Formula & Space group & Functional & Remark & Energy of mixing from Ti3MoN2 and Hf3MoN2 in the Imm2 structure [meV/atom] \\
\hline
MoTi$_{2}$HfN$_{2}$ & No. 5 & PET-OMAD-S (machine-learned potential) & doubtful: the cell and its end members may not have kept one structure & 8.236 \\